Computed values

Crystal & System & Method & Remark & Result \\
\hline
isolated slab with 6 metal-atom layers built from bulk antipolar Pbca Hf$_{0.5}$Zr$_{0.5}$O$_2$ in the (100) orientation & indexed on a 10.0 × 5.2 × 5.1 Å cell, Hf and Zr in alternate planes, at +1.5% biaxial strain, bare & r2SCAN+rVV10 & this method missed its lab check & interlayer relaxation between cation layers 1 and 2 relative to the bulk (numbered from the surface, averaged over both faces) -2.4 %; interlayer relaxation between cation layers 2 and 3 relative to the bulk (numbered from the surface, averaged over both faces) 0.2 %; interlayer relaxation between cation layers 3 and 4 relative to the bulk (numbered from the surface, averaged over both faces) -0.2 % \\
free-standing HfO$_2$ slab (parent phase: monoclinic P21/c, orientation: (100), cation layers: 6) & with 2 H2O taken up on each face per 27 Å² cell & r2SCAN+rVV10 & not checked against measurements & interlayer relaxation between cation layers 1 and 2 relative to the bulk (numbered from the surface, averaged over both faces) 0.8 %; interlayer relaxation between cation layers 2 and 3 relative to the bulk (numbered from the surface, averaged over both faces) 0.0 %; interlayer relaxation between cation layers 3 and 4 relative to the bulk (numbered from the surface, averaged over both faces) 0.2 % \\
substrate-free ZrO$_2$ film 4 cation layers thick, cut parallel to the (111) plane of the cubic Fm-3m crystal & bare, held to its symmetry & r2SCAN+rVV10 & this method missed its lab check; keeps its phase only while its symmetry is held & interlayer relaxation between cation layers 1 and 2 relative to the bulk (numbered from the surface, averaged over both faces) -1.6 %; interlayer relaxation between cation layers 2 and 3 relative to the bulk (numbered from the surface, averaged over both faces) 0.7 % \\
a free-standing (100) film of 8 cation layers cut from rock salt (Fm-3m) MgO & 2×2 cell, with 1 × (O replaced by 2 Cl) on each face per 35 Å² cell & r2SCAN+rVV10 & not checked against measurements & interlayer relaxation between cation layers 1 and 2 relative to the bulk (numbered from the surface, averaged over both faces) 9.6 %; interlayer relaxation between cation layers 2 and 3 relative to the bulk (numbered from the surface, averaged over both faces) -0.2 %; interlayer relaxation between cation layers 3 and 4 relative to the bulk (numbered from the surface, averaged over both faces) 0.2 %; interlayer relaxation between cation layers 4 and 5 relative to the bulk (numbered from the surface, averaged over both faces) 0.0 % \\
self-standing TiO$_2$(001) film of 6 cationic layers derived from the bulk brookite structure & indexed on a 9.2 × 5.4 × 5.1 Å cell, at +2% biaxial strain, bare & r2SCAN+rVV10 & this method missed its lab check & interlayer relaxation between cation layers 1 and 2 relative to the bulk (numbered from the surface, averaged over both faces) 10.9 %; interlayer relaxation between cation layers 2 and 3 relative to the bulk (numbered from the surface, averaged over both faces) -0.4 %; interlayer relaxation between cation layers 3 and 4 relative to the bulk (numbered from the surface, averaged over both faces) -0.6 % \\
isolated AlN(10$\bar{1}$0) slab of 4 cation planes built from the P6_3mc wurtzite phase & bare & r2SCAN+rVV10 & this method missed its lab check & interlayer relaxation between cation layers 1 and 2 relative to the bulk (numbered from the surface, averaged over both faces) -2.8 %; interlayer relaxation between cation layers 2 and 3 relative to the bulk (numbered from the surface, averaged over both faces) -0.8 % \\
cubic ZnO (100) slab model (rock salt, Fm-3m, 4 cation layers, no substrate) & bare & r2SCAN+rVV10 & this method missed its lab check & interlayer relaxation between cation layers 1 and 2 relative to the bulk (numbered from the surface, averaged over both faces) -1.9 %; interlayer relaxation between cation layers 2 and 3 relative to the bulk (numbered from the surface, averaged over both faces) 0.8 % \\
β-Ga$_2$O$_3$ film (C2/m phase, (010) orientation, free-standing, 10 cation layers) & indexed on a 12.2 × 3.0 × 5.8 Å cell, with 3 × (O replaced by 2 F) on each face per 69 Å² cell & r2SCAN+rVV10 & not checked against measurements & interlayer relaxation between cation layers 1 and 2 relative to the bulk (numbered from the surface, averaged over both faces) -7.5 %; interlayer relaxation between cation layers 2 and 3 relative to the bulk (numbered from the surface, averaged over both faces) -0.8 %; interlayer relaxation between cation layers 3 and 4 relative to the bulk (numbered from the surface, averaged over both faces) 1.8 %; interlayer relaxation between cation layers 4 and 5 relative to the bulk (numbered from the surface, averaged over both faces) -1.6 %; interlayer relaxation between cation layers 5 and 6 relative to the bulk (numbered from the surface, averaged over both faces) 1.4 % \\